Computed values

Q: What does DFT-HSE06 give for the (100) facet of monoclinic Fe$_{8}$Al$_{2}$Si [C2/m] (15.0 Å slab) (remark: doubtful)?
A: The work function Φ is 4.0 eV.

Task: estimate the DFT-PBEsol result for Ni substituting for Co in YCoGa5 [P4/mmm] (1 in 4).
Answer: near-Fermi-level density of states (DOS, window half-width ≈ 0.4 eV) 0.358 states/eV per atom

Q: What does DFT-r2SCAN give for As at the Sn position (As$_{Sn}$) in tetragonal Ta$_{3}$Sn [P4/mmm] (substitution level 1/8)?
A: The near-Fermi-level density of states (DOS, window half-width ≈ 0.4 eV) is 0.649 states/eV per atom.

Q: What does r2SCAN+D3(BJ) give for a neutral As vacancy (site 1 of 7) in In4Ga2AlAs7 [Cm] (42-atom cell, from the pure elements) (remark: doubtful: it includes the strain energy of another functional's geometry)?
A: The formation energy E$_{f}$ is 2.9 eV.

Q: What does DFT-r2SCAN give for Pb at the Bi position (Pb$_{Bi}$) in trirutile MgBi$_{2}$O$_{6}$ (25% Pb doping) (remark: doubtful)?
A: The net spin magnetization integrated over the cell is 0.938 μB.

Task: estimate the DFT (LDA) result for a neutral Y vacancy defect (Vac$_{Y}$) in tetragonal YCuSi [P4/nmm] (cell size N$_{atoms}$ = 24).
Answer: near-Fermi-level density of states (DOS, window half-width ≈ 0.4 eV) 0.442 states/eV per atom

Task: estimate the r2SCAN+rVV10 result for a neutral Ta vacancy (next to 3 S and 3 Se) in Ta2Mo2S3Se5 [P3m1] (36-atom cell).
Answer: near-Fermi-level density of states (DOS, window half-width ≈ 0.4 eV) 0.278 states/eV per atom

Q: What does DFT-r2SCAN give for cubic Sr$_{6}$TaO$_{8}$ [Fm$\bar{3}$m]?
A: The near-Fermi-level density of states (DOS, window half-width ≈ 0.4 eV) is 0.279 states/eV per atom.

Task: estimate the DFT-HSE06 result for the (100) surface of Ir3Co [Imm2] (6.7 Å film) (remark: doubtful).
Answer: work function Φ 4.6 eV

Task: estimate the HISS result for the (100) surface of SrGeOSe2 [P212121] (7.0 Å film).
Answer: ionisation energy 6.4 eV

Task: estimate the r2SCAN+D3(BJ) result for InGeTe [C2/m].
Answer: a-axis length 7.260 Å, length of lattice vector b 4.193 Å, c lattice constant 12.53 Å, mass per unit volume 5.591 g/cm^3, average nearest-neighbor distance 2.657 Å and mean Ge–neighbor distance (4 nearest neighbors) 2.559 Å

Task: estimate the DFT-r2SCAN result for Hg at the Ag position (Hg$_{Ag}$) in monoclinic YAgS$_{2}$ [P2/m] (substitution level 1/8).
Answer: highest spin moment of any atom 0.238 μB

Q: What does WC give for hexagonal Zr$_{4}$GeC$_{2}$S [P$\bar{6}$m2] (remark: doubtful: it includes the strain energy of another functional's geometry)?
A: The E$_{f}$ is -1.2 eV atom⁻¹.

Q: What does SOGGA give for a neutral Ni vacancy (site 5 of 5) in MnNi14Sn [P4/mmm] (32-atom cell)?
A: The near-Fermi-level density of states (DOS, window half-width ≈ 0.4 eV) is 1.384 states/eV per atom, the spin polarization near the Fermi level is -39.84 %, the net spin magnetization integrated over the cell is 19.06 μB and the highest spin moment of any atom is 3.325 μB.

Task: estimate the DFT (LDA) result for AlGaTe5 [I-4].
Answer: bulk modulus B$_{0}$ 27 GPa

Task: estimate the DFT (LDA) result for the (100) facet of monoclinic CsHSe [P2$_{1}$/m] (9.5 Å slab).
Answer: calculated direct band gap 2.248 eV

Task: estimate the DFT-PBEsol result for Ag at the Ru position (Ag$_{Ru}$) (site 2 of 3) in rhombohedral V$_{2}$Mn$_{3}$Ru$_{3}$ [R3m] (substitution level 1/12) (remark: doubtful).
Answer: substitutional energy 1.8 eV

Task: estimate the DFT-HSE06 result for the (001) facet of tetragonal Rb$_{2}$HgGeSe$_{4}$ [I$\bar{4}$2m] (6.9 Å slab).
Answer: ionisation energy 6.1 eV

Q: What does DFT-r2SCAN give for the (11$\bar{2}$0) facet of hexagonal BeHfSi [P6$_{3}$/mmc] (5.5 Å slab)?
A: The surface energy is 2.4 J/m^2.

Task: estimate the BLYP result for the (11$\bar{2}$0) facet of trigonal SrMg$_{2}$F$_{6}$ [P$\bar{3}$1m] (10.5 Å slab) (remark: doubtful: it includes the strain energy of another functional's geometry).
Answer: surface energy 0.6 J/m^2

Task: estimate the DFT-r2SCAN result for Cd at the Ga position (Cd$_{Ga}$) in cubic TiIrZnGa [F$\bar{4}$3m] (substitution level 1/8).
Answer: a-axis length 6.148 Å, average distance from the dopant site to its 8 nearest neighbors 2.722 Å and relative variation of the volume per atom 1.246 %

Q: What does DFT-r2SCAN give for epsilon-Ti2N [P42/mnm]?
A: The near-Fermi-level density of states (DOS, window half-width ≈ 0.2 eV) is 0.453 states/eV per atom.

Task: estimate the HSE06+BSE result for orthorhombic Ca$_{3}$MgF$_{8}$ [Immm].
Answer: n at 589 nm including e–h interaction 1.460

Q: What does DFT-PBEsol give for a neutral Y vacancy defect (Vac$_{Y}$) (next to 3 P and 2 Se) in monoclinic Y$_{8}$P$_{4}$Se$_{3}$ [C2/m] (30 atoms per supercell, pure elements as reference)?
A: The formation energy E$_{f}$ is 3.4 eV.